Computed values

cubic ZnS (F-43m) with Br on 6.25% of the S sites (1.6×10²¹ cm⁻³), periodic array of neutral dopants, at the undoped r2SCAN lattice, no spin-orbit coupling by r2SCAN (remark: the same calculation in HSE06 missed its lab check) → calculated change in the band gap on doping (between the host-like band edges) -0.010 eV
Pd in place of one Ni atom 1.4 Å below the Al-terminated NiAl(100) surface by r2SCAN+rVV10 on rescaled rev-vdW-DF2 geometries (remark: the same calculation in rev-vdW-DF2 missed its lab check on pure metals) → segregation energy (from the like site 4.3 Å deep, negative if this site is favored) 0.01 eV
surface of amorphous InGaZnO4, initially clean, with HF adsorbed at an areal density of 3.4 nm⁻², periodic surface cell, 1.16 nm² in area by r2SCAN+rVV10 (remark: a rebuilt layer, which a real surface needn't reach; one patch of a glass that a learned potential made) → mean Bader charge (added F bonded to 1 Ga) -0.75 e, mean F-Ga bond length (added F bonded to 1 Ga) 1.764 Å
single silver adatom at an A-type step, with its square microfacet, on Ti(0001) by transition-state theory on PBEsol (remark: the same calculation in r2SCAN+rVV10 missed its lab check on barriers; only a scale, as the barrier is under 3 kT) → rate per path of hopping on the terrace (25 °C) 1.2e+11 s⁻¹, rate per path of hopping on the terrace (100 °C) 2e+11 s⁻¹, rate per path of hopping on the terrace (250 °C) 3.6e+11 s⁻¹, rate per path of hopping on the terrace (400 °C) 5e+11 s⁻¹